Simulation summary

DFT (PBEsol) predicts that MnNiB2P2 (space group P1) (in the unit cell of MnIrB2P2) has a magnetic moment of 0.47 Bohr magnetons per atom.